DFT results

Crystal	System	Theory	Remark	¹⁷O C_Q [MHz]	η_Q
amorphous InGaZnO4 generated with a cooling rate of 3 K/ps	O atom (bonded to 1 In and 2 Ga; 2.76 Å from the defect) at interstitial H (charge -1; as H on metal; nearest metals In at 1.8 Å, Ga at 2.7 Å, Zn at 2.9 Å, Ga at 2.9 Å and In at 2.9 Å)	DFT-r2SCAN	such values missed their lab check; a learned potential made the glass; usually not the lowest form at this charge; includes a lasting rearrangement of the glass	4.99	0.43